Q: What does BEEF-vdW give for ScZn2 (Cmmm)?
A: The formation energy is -0.35 eV/atom.